First-principles data

isolated Fe atom on Ru(0001) precovered with 1 ML of fcc-site H | r2SCAN+rVV10 | distance to the nearest H atom (at its lowest site) 1.81 Å | height above the clean surface's outermost atom (at its lowest site) 0.81 Å | Bader charge (at its lowest site) 0.70 e | magnitude of its Hirshfeld spin moment (at its lowest site) 3.30 μB
a single Si adatom on Si(100)-(2×1), with one H on each dimer atom | r2SCAN+rVV10 (remark: the adatom is metastable, as it's lower once it enters or rearranges the surface; it has partly or wholly broken a bond of the surface) | distance to the nearest H atom (at its lowest site) 1.49 Å | height above the clean surface's outermost atom (at its lowest site) -0.64 Å | magnitude of its Hirshfeld spin moment (at its lowest site) 0.00 μB